orthorhombic Mn9Fe4Ga11 (space group Cmmm); DFT-r2SCAN; shear modulus: 49 GPa; Young's modulus: 127 GPa
tetragonal KNa2Mg2H7 (space group I4/mmm); r2SCAN+rVV10; shear modulus: 29 GPa; Young's modulus: 67 GPa
trigonal Zn4CoO5 (space group P3m1); r2SCAN+U; shear modulus: 40 GPa; Young's modulus: 111 GPa
ReRh2Pt2 (space group C2/m); DFT-r2SCAN; shear modulus: 151 GPa; Young's modulus: 388 GPa
monoclinic C6H3O4N2Cl (space group P2_1/c); r2SCAN+rVV10; shear modulus: 6 GPa; Young's modulus: 15 GPa
Tm2Sn2O7 (space group Fd-3m); DFT-r2SCAN; shear modulus: 106.8 GPa; Young's modulus: 271 GPa
beta-SbO2 (space group C2/c); DFT-r2SCAN; shear modulus: 75 GPa; Young's modulus: 181 GPa
triclinic YSbS4 (space group P-1); r2SCAN+rVV10; shear modulus: 13 GPa; Young's modulus: 33 GPa